zircon-type hafnium silicate, yttrium–boron complex (YHf–BSi)
functional: HSE06
pair binding energy for E_F at the VBM (> 0 is attractive): 0.86 eV
pair binding energy for E_F at midgap (> 0 is attractive): -0.19 eV
pair binding energy for E_F at the CBM (> 0 is attractive): -0.19 eV
pair binding energy for neutral pair from neutral constituents (> 0 is attractive): 1.51 eV